DFT results

Calculations on a single Ru atom adsorbed on Cu(100) with 1/4 of the top-layer Cu atoms replaced by Ru with transition-state theory on PBEsol (remark: not checked against measurements; the added element's arrangement is assumed) yield a hop frequency per pathway in the easiest direction at 25 °C of 6e-07 s⁻¹, a hop frequency per pathway in the easiest direction at 100 °C of 0.0038 s⁻¹, a hop frequency per pathway in the easiest direction at 250 °C of 80 s⁻¹ and a hop frequency per pathway in the easiest direction at 400 °C of 20000 s⁻¹.
With transition-state theory on PBEsol with r²SCAN+rVV10's prefactor, we obtain for a single H adatom on Ru(0001) (remark: the same calculation in r2SCAN+rVV10 missed its lab check on barriers) a hop frequency per pathway in the easiest direction at 25 °C of 4.5e+10 s⁻¹, a hop frequency per pathway in the easiest direction at 100 °C of 1.4e+11 s⁻¹ and a hop frequency per pathway in the easiest direction at 250 °C of 5.6e+11 s⁻¹.
With transition-state theory on r²SCAN+rVV10, we obtain for a single Cu adatom on Mo(110) with both in-plane lattice constants reduced by 3% (remark: not checked against measurements) a hop frequency per pathway in the easiest direction at 25 °C of 7.6e+07 s⁻¹, a hop frequency per pathway in the easiest direction at 100 °C of 5.3e+08 s⁻¹, a hop frequency per pathway in the easiest direction at 250 °C of 4.8e+09 s⁻¹ and a hop frequency per pathway in the easiest direction at 400 °C of 1.6e+10 s⁻¹.
Calculations on a single Ru adatom on W(110) with Ge in a quarter of its top layer with transition-state theory on r²SCAN+rVV10 (remark: not checked against measurements; the added element's arrangement is assumed) yield a hop frequency per pathway in the easiest direction at 25 °C of 0.015 s⁻¹, a hop frequency per pathway in the easiest direction at 100 °C of 10 s⁻¹, a hop frequency per pathway in the easiest direction at 250 °C of 18000 s⁻¹ and a hop frequency per pathway in the easiest direction at 400 °C of 1.1e+06 s⁻¹.
With transition-state theory on r²SCAN+rVV10 with RPBE's prefactor, we obtain for a single Ru adatom on Co(0001) with Cu in a quarter of its top layer (remark: not checked against measurements; the added element's arrangement is assumed) a hop frequency per pathway in the easiest direction at 25 °C of 49 s⁻¹, a hop frequency per pathway in the easiest direction at 100 °C of 6500 s⁻¹, a hop frequency per pathway in the easiest direction at 250 °C of 1.7e+06 s⁻¹ and a hop frequency per pathway in the easiest direction at 400 °C of 3.8e+07 s⁻¹.